Simulation summary

hexagonal tantalum disilicide (P6222, hexagonal), calcium replacing tantalum by RPBE on r²SCAN geometries (remark: not checked against measurements) -> solution energy (against bulk Ca and bulk Ta) 2.78 eV
orthorhombic titanium disilicide (Fddd, orthorhombic), yttrium replacing silicon, Δμ_i ≤ 0 and vacancy E_f ≥ 0 as the only bounds on the rich limits, no limits from other compounds by r²SCAN (remark: not checked against measurements) -> solution energy (Ti-rich, Y from bulk Y) 1.51 eV, solution energy (Si-rich, Y from bulk Y) 2.30 eV
OsAl (Pm-3m), Si on Al's site by r²SCAN (remark: not checked against measurements) -> solution energy (against bulk Si and bulk Al) -0.24 eV
AuAl2 (Fm-3m), Si on Au's site by r²SCAN (remark: not checked against measurements) -> solution energy (against bulk Si and bulk Au) 1.39 eV
tetragonal Ta4N5 (I4/m, tetragonal), rhodium replacing nitrogen, lowest-energy inequivalent site by optB86b-vdW on r²SCAN geometries (remark: not checked against measurements) -> solution energy (against bulk Rh and N2) 3.36 eV
orthorhombic rhodium monosilicide (Pnma, orthorhombic), potassium replacing silicon by RPBE on r²SCAN geometries (remark: not checked against measurements) -> solution energy (against bulk K and bulk Si) 5.68 eV
cubic zirconium(IV) carbide (Fm-3m, cubic), scandium replacing zirconium by RPBE on r²SCAN geometries (remark: not checked against measurements) -> solution energy (against bulk Sc and bulk Zr) 0.99 eV
Li atom inserted into amorphous Ta50N32O18, inserted into the largest voids, then relaxed, average over sites by r²SCAN (remark: not checked against measurements; a learned potential made the glass; the glass settled further at some sites) -> solution energy (against bulk Li) -1.37 eV
tetragonal Nb4N3 (I4/mmm, tetragonal), bismuth replacing nitrogen, lowest-energy inequivalent site, rich limits bounded by the elemental phases or spontaneous vacancy formation, competing compounds not considered by RPBE on r²SCAN geometries (remark: not checked against measurements) -> solution energy (Nb-rich, Bi from bulk Bi) 8.45 eV, solution energy (N-rich, Bi from bulk Bi) 10.28 eV
V2N (P-31m), Ca on V's site by r²SCAN (remark: not checked against measurements) -> solution energy (against bulk Ca and bulk V) 3.18 eV
hexagonal tungsten monocarbide (P-6m2, hexagonal), chlorine interstitial, ground-state site, Cl source: HCl, by-product: H2 by RPBE on rescaled r²SCAN geometries (remark: not checked against measurements; the small cell strains the interstitial, raising its energy) -> solution energy (without zero-point energy) 9.68 eV, solution energy (with zero-point energy from r2SCAN) 9.71 eV
TaN (P-62m), Si on N's site, rich limits set by the pure elements or spontaneous vacancies, ignoring other compounds by PBEsol on r²SCAN geometries (remark: not checked against measurements; may not be converged with the cell's size) -> solution energy (Ta-rich, Si from bulk Si) 3.76 eV, solution energy (N-rich, Si from bulk Si) 6.45 eV
hexagonal tantalum diboride (P6/mmm, hexagonal), platinum interstitial by RPBE on r²SCAN geometries (remark: not checked against measurements; it pushes an atom of B off its site) -> solution energy (against bulk Pt) 6.16 eV
W atom inserted into amorphous Ru46W28N26, inserted into the largest voids, then relaxed, average over sites by RPBE on r²SCAN geometries (remark: not checked against measurements; a learned potential made the glass) -> solution energy (against bulk W) 0.50 eV
trigonal tungsten hemicarbide (P-31m, trigonal), indium replacing carbon, lowest-energy inequivalent site, rich limits bounded by the elemental phases or spontaneous vacancy formation, competing compounds not considered by r²SCAN (remark: not checked against measurements) -> solution energy (W-rich, In from bulk In) 7.31 eV, solution energy (C-rich, In from bulk In) 7.39 eV
cubic cobalt disilicide (Fm-3m, cubic), bound Ar–vacancy pair, with the vacancy on the Si site,, Ar with 4 Co and 6 Si neighbors, including vacancy formation, chemical potentials from gaseous Ar and pure Si by r²SCAN (remark: not checked against measurements) -> solution energy (without zero-point energy) 7.78 eV, solution energy (with zero-point energy) 7.81 eV
cubic trimolybdenum silicide (Pm-3n, cubic), bound N–vacancy pair, with the vacancy on the Si site,, 4 Mo adjacent to N, one Mo relocated from its regular position to one of the Si sites, including the cost of creating the vacancy, reference states: gaseous N2 for N, pure Si for the removed atom by PBEsol on rescaled r²SCAN geometries (remark: not checked against measurements) -> solution energy (without zero-point energy) 3.88 eV, solution energy (with zero-point energy from r2SCAN) 3.90 eV
orthorhombic iridium monosilicide (Pnma, orthorhombic), sulfur interstitial, most favorable site, S coordination: 1 Si + 3 Ir, host Si off-lattice, referenced to H2S with H2 as product by RPBE on rescaled r²SCAN geometries (remark: not checked against measurements) -> solution energy (without zero-point energy) 3.20 eV, solution energy (with zero-point energy from r2SCAN) 3.15 eV
amorphous SiBCN with 8 at.% H (Si28B24N54C8H10 model), one NO molecule, site of lowest insertion energy in one supercell, nearest atom of the unperturbed glass 2.88 Å from its center, tightest contact N–N 2.73 Å by r²SCAN+rVV10 (remark: not checked against measurements; the glass is a bond-switching model; bonds of the glass change; the search can miss sites where the gas takes an electron or reacts; for the intact gas, which may also react with the glass; counted from a lower form of the glass) -> solution energy (from the free gas, negative if bound) -0.51 eV, zero-point correction to the solution energy 0.03 eV
orthorhombic titanium monosilicide (Pnma, orthorhombic), cadmium replacing silicon by r²SCAN (remark: not checked against measurements) -> solution energy (against bulk Cd and bulk Si) 2.68 eV
cubic hafnium(III) nitride (Fm-3m, cubic), bound Cl–vacancy pair, with the vacancy on the Hf site,, Cl with 6 N and 4 Hf neighbors, incl. vacancy formation, μ_Cl from HCl with H2 released, μ_Hf from pure Hf by RPBE on rescaled r²SCAN geometries (remark: not checked against measurements) -> solution energy (without zero-point energy) 5.85 eV, solution energy (with zero-point energy from r2SCAN) 5.85 eV
TiAlN2 (I41/amd), Os on N's site, an ordered alloy by r²SCAN (remark: not checked against measurements) -> solution energy (against bulk Os and N2) 10.36 eV
hexagonal titanium diboride (P6/mmm, hexagonal), yttrium replacing titanium by RPBE on r²SCAN geometries (remark: not checked against measurements; may not be converged with the cell's size) -> solution energy (against bulk Y and bulk Ti) 2.70 eV
Rh atom inserted into amorphous Si4O5N2, q = 0, average of the lowest-energy sites of the cells by PBEsol on r²SCAN geometries (remark: not checked against measurements; a learned potential made the glass) -> solution energy (against bulk Rh) 2.43 eV, solution energy (against a free Rh atom) -4.25 eV
cubic AlSc (Pm-3m, cubic), silver replacing aluminum, Δμ_i ≤ 0 and vacancy E_f ≥ 0 as the only bounds on the rich limits, no limits from other compounds by optB86b-vdW on r²SCAN geometries (remark: not checked against measurements) -> solution energy (Sc-rich, Ag from bulk Ag) -0.57 eV, solution energy (Al-rich, Ag from bulk Ag) 0.39 eV
tetragonal Ta4N3 (I4/mmm, tetragonal), magnesium interstitial, defect rock salt, vacancies ordered by RPBE on r²SCAN geometries (remark: not checked against measurements) -> solution energy (against bulk Mg) 7.69 eV
Ta (Im-3m), Ca on Ta's site by optB86b-vdW on r²SCAN geometries (remark: not checked against measurements; may not be converged with the cell's size) -> solution energy (against bulk Ca) 3.00 eV
cubic elemental iron (Im-3m, cubic), boron interstitial, FM order, most stable configuration, 6 Fe around B, B from B2H6 decomposition with H2 evolution by RPBE (remark: this method missed its lab check on heats of solution) -> solution energy (without zero-point energy) 0.86 eV, solution energy (with zero-point energy) 0.55 eV
cubic platinum dialuminide (Fm-3m, cubic), carbon interstitial, most stable site, C replaces Pt and kicks it off its lattice site, C bonded to 5 Al, displaced Pt off-lattice, C from CH4 releasing H2 by r²SCAN (remark: not checked against measurements; the lowest interstitial has a host atom off its site, which may take a high barrier to reach; in the undisturbed crystal it would dissolve less, bind to vacancies more strongly and perhaps move faster) -> solution energy (without zero-point energy) 3.59 eV, solution energy (with zero-point energy) 3.00 eV
NbB2 (P6/mmm), interstitial Ag by PBEsol on r²SCAN geometries (remark: not checked against measurements; it pushes an atom of B off its site) -> solution energy (against bulk Ag) 9.43 eV
Zn atom inserted into amorphous MgSiO3, charge q = +2, E_F − E_VBM = E_g/2, mean of the per-cell minimum-energy sites by PBEsol on r²SCAN geometries (remark: not checked against measurements; a learned potential made the glass) -> solution energy (against bulk Zn) -0.24 eV, solution energy (against a free Zn atom) -1.82 eV
an extra Sc atom in amorphous sp²-bonded BN, charge +3, Fermi level at mid-gap, mean over cells' lowest sites by r²SCAN (remark: not checked against measurements; the glass is a bond-switching model; the glass settled further in some cells) -> solution energy (against bulk Sc) -0.03 eV, solution energy (against a free Sc atom) -4.04 eV